Computed values

crystal & space group & system & theory & remark & result \\
\hline
InScSi$_{2}$O$_{7}$ & No. 5 & - & DFT (PBEsol) & - & mean electronic relative permittivity 3.546; long-wavelength refractive index (mean over directions) 1.883 \\
Au$_{2}$Nb & No. 191 & In at the Nb position, 1/9 substitution & r2SCAN+SOC & doubtful & substitution energy 1.09 eV \\
LaSO & No. 64 & - & DFT (LDA) & - & calculated smallest direct gap 1.877 eV \\
AgPd$_{2}$W & No. 123 & - & DFT (r2SCAN) & - & volume 15.5 Å³ per atom \\
InCuCo & No. 63 & Fe at the Co position, 1/8 substitution & HSE12s & - & density of states within about 0.4 eV of the Fermi level 0.234 states/eV per atom; spin polarisation near the Fermi level -2.35 %; net spin moment of the cell 1.556 μB; largest spin moment on one atom 3.506 μB \\
ZnMgO$_{2}$(010) surface & No. 26 & 16.8 Å thick film & DFT (r2SCAN) & - & ionization potential 5.19 eV \\
GaGe$_{2}$Bi(110) surface & No. 122 & 4.2 Å thick film & TM & - & work function 4.25 eV \\
pseudolyonsite (V$_{2}$Cu$_{3}$O$_{8}$) & - & Se at the O position (site 2 of 4), 1/16 substitution & DFT (PBEsol) & not the ground state & density of states within about 0.4 eV of the Fermi level 0.321 states/eV per atom; spin polarisation near the Fermi level -33.44 %; net spin moment of the cell 1.996 μB; largest spin moment on one atom 0.520 μB \\